Simulation summary

a HfBaAs2(11-20) slab [R-3m] (8.0 Å film) was studied in r2SCAN, where its E_surf equals 0.8 J/m2.

Within HISS, WVN2 [P3m1] is found to have a DOS within ~0.4 eV of EF of 0.336 states/eV per atom.

An aluminum-for-copper substitution (Al_Cu) in CuBa2O3 [Immm] (1 in 5) was studied in HISS (remark: doubtful: the average over energy may be far from the value at the Fermi level itself, and can even change the other way), where its DOS within ~0.4 eV of EF equals 0.094 states/eV per atom.

A tantalum-for-molybdenum substitution (Ta_Mo) in A15 IrMo3 (8.33% Ta) was studied in HSE06, where its DOS within ~0.4 eV of EF equals 0.853 states/eV per atom.

Within r2SCAN, N substituting for O (site 2 of 2) in CaTi4O8 [R-3m] (3.12% N) is found to have a lattice parameter a of 5.903 Å, a cell length c of 16.84 Å, an average bond length at the dopant site (3 nearest neighbors) of 1.939 Å and a lattice volume change on a per-atom basis of 0.321 %.

InGaAs2 [Cmmm] was studied in HSE06, where its calculated band gap equals 0.7 eV. Experimentally, Ga0.5In0.5As (alloy) has a band gap of 0.8 eV (polycrystal, 100 K, direct, n = 5e16 to 2.5e18 cm-3, photoconductivity).

Sb substituting for Te in Pd7SnP2Te2 [I4/mmm] (1 in 4) was studied in AM05 (remark: doubtful: it includes the strain energy of another functional's geometry), where its substitutional energy equals 0.1 eV.

Within HISS, the (110) surface of Sc5S2 [C2/c] (11.0 Å film) is found to have an E_vac − EF of 3.2 eV.

Within r2SCAN, neutral hydrogen at an interstitial site (H_i) in HfSc2S4 [Cmmm] (28-atom cell) is found to have a DOS within ~0.4 eV of EF of 0.383 states/eV per atom.

TaV2N [C2/m] was studied in r2SCAN, where its formation energy equals -0.9 eV/atom.

Neutral iron on the vanadium site (Fe_V) in GaFeV3Se8 [R3m] (26-atom cell, from the pure elements) was studied in OFR2 (remark: doubtful: it includes the strain energy of another functional's geometry), where its defect formation energy equals 2.2 eV.

Within r2SCAN, AlIn3N3As [Pm] is found to have a lattice parameter a of 5.576 Å, a b of 3.513 Å and a cell length c of 7.146 Å.

Within LDA, a two-dimensional (2D) nanosheet of HfIn2Se3 [P21/m] (1 layer) is found to have a conduction-band effective mass of 0.48 m_0.

Al2Ga3BAs6 [C2] was studied in WC (remark: doubtful: it includes the strain energy of another functional's geometry), where its formation energy equals -0.2 eV/atom.

A phosphorus-for-tellurium substitution (P_Te) (next to 2 Hg and 2 Mg) in HgCd2Mg2Te5 [Cm] (1 in 15) was studied in LDA (remark: doubtful: it includes the strain energy of another functional's geometry), where its substitutional energy equals 1.2 eV.

Within r2SCAN, a zinc-for-copper substitution (Zn_Cu) in CuZrSi [Pnma] (1 in 8) is found to have a DOS within ~0.4 eV of EF of 0.393 states/eV per atom.